Computed values

At the rev-vdW-DF2//r2SCAN+rVV10 level, the reaction Co(C5H5)(CO)* → Co(C5H5)* + CO* (further dissociation; following CoCp(CO)2 → Co(C5H5)(CO)* + CO*; the grafted Co is bonded to three Rh of the surface) on clean (111) surface of Rh (0.99 nm² slab cell) (remark: not checked against measurements; its electronic state is in doubt; r2SCAN+rVV10's magnetism here may be an artefact) shows a reaction energy of -0.11 eV and a reaction energy (to the product, at the best site found) of -0.24 eV. According to r2SCAN+rVV10//rev-vdW-DF2, Al(CH₃O)(CH₃)₂* dissociation to Al(CH₃)₂* + CH₃O* on Al₃Ta(110)-Al (remark: this method puts whole depositions too far uphill) has a reaction energy (each species adsorbed separately) of 0.70 eV. According to RPBE//rev-vdW-DF2, HI* + O* → OH* + I* on NiSi₂ (111), Si-terminated surface (remark: not checked against measurements) has a reaction energy (each species adsorbed separately) of -2.07 eV. According to rev-vdW-DF2 on r2SCAN+rVV10 geometries, the reaction Si-H + NH3 → Si-NH2 + H2 of one molecule with one Si-H bond in hydrogenated amorphous silicon carbonitride (SiCN:H) with 21% H (modelled as Si46N32C26H28) (mean over 3 typical bonds) (remark: the same calculation in r2SCAN+rVV10 missed its lab check on reaction energies; the glass is a bond-switching model; this glass's gap and easiest reactions may be those of defects) has a reaction energy (from the free gas and the empty glass, with the by-product removed to the gas, negative if favourable) of 0.04 eV. According to r2SCAN+rVV10, the etch step (*N)3Si(NH2) + H2O(g) → (*N)2Si(NH2)(OH) + *NH (H2O breaking the Si-N back bond) on amorphous Si₃N₄ substrate covered with NH₂ at 4.3 per nm² and NH at 4.3 per nm² (at the Si atom initially coordinated to four N atoms at 1.72, 1.75, 1.77 and 1.77 Å, breaking the 1.77 Å bond, 1.16 nm² supercell) (remark: not checked against measurements; its edge-sharing tetrahedra may be unusually reactive; one patch of a glass that a learned potential made; one site of one small amorphous model; the surface is metastable, as it has a lower form) has a reaction energy (from the separated reactants to the product) of 0.81 eV. According to r2SCAN+rVV10, the reaction [C4H9S]* + Ru(EtCp)2 → EtCp* + [C4H9S]Ru(EtCp) (Ru(EtCp)2 = bis(ethylcyclopentadienyl)ruthenium) at a full inhibitor layer of butanethiol (bound by BuSH + OH* → C4H9S* + H2O; 2.7 per nm²) on amorphous TiO₂ with 4.1 OH/nm² (lateral cell area: 1.46 nm²) (remark: not checked against measurements; one patch of a glass that a learned potential made; the separated products may be too high) has a reaction energy (from the separated reactants to the separated products) of 1.64 eV. At the HSE06-D3(BJ)//r2SCAN+rVV10 with a ωB97M-V cluster correction level, the etch step (*Si)(*SiH)SiF2 → the surface without it + SiF2(g) (SiF2 leaving; once the site has reacted with 1 HF) on Si(110), with one H on each top Si atom (1.25 nm² cell) (remark: not checked against measurements) shows a reaction energy (to the adsorbed products, before desorption) of 1.39 eV. According to HSE06-D3(BJ)//r2SCAN+rVV10, the reaction NH2* → NH* + H* (decomposition of an adsorbed fragment; the group's H moves to a surface C atom that is two bonds from its site) at two neighbouring top atoms (C-NH2 and bare C) on otherwise H-covered 4H-SiC(000-1) (0.98 nm² cell) (remark: not checked against measurements) has a reaction energy of -0.35 eV. At the optB88-vdW//rev-vdW-DF2 level, dissociation of adsorbed SiH₂Br₂ into SiH₂Br* and Br* on Si-terminated Mo₃Si(110) (remark: not checked against measurements) shows a reaction energy (each species adsorbed separately) of -0.17 eV. According to rev-vdW-DF2, the reaction SiH3SiHSiH3* → SiH3SiH* + SiH3* on Mo/Si-terminated tetragonal MoSi2(110) (remark: not checked against measurements; an adsorbate has partly split) has a reaction energy (each species adsorbed separately) of 0.05 eV. According to r2SCAN+rVV10, the reaction O-[C3H9Si]* + MoOF4 → O-MoOF3* + [C3H9Si]F at a full inhibitor layer of (dimethylamino)trimethylsilane (bound by SiMe3(NMe2) + H* → SiC3H9* + C2H7N; 2.8 per nm²) on amorphous SiO₂ with 4.1 OH/nm² (lateral cell area: 1.45 nm²) (remark: not checked against measurements; one patch of a glass that a learned potential made; the slab has a lower form) has a reaction energy (from the separated reactants to the adsorbed products) of -0.91 eV. According to optB88-vdW//r2SCAN+rVV10, the reaction Ru(C6H6)(chd) → C12H13Ru* + H* (by C-H scission; Ru(C6H6)(chd) = (benzene)(1,3-cyclohexadiene)ruthenium) at a full inhibitor layer of aniline (bound by aniline → C6H6N* + ½ H2; 1.9 per nm²) on bare ruthenium(0001) (lateral cell area: 1.57 nm²) (remark: not checked against measurements; a spectator ligand has slipped on or left its metal) has a reaction energy (from the separated reactants to the adsorbed products) of -0.22 eV.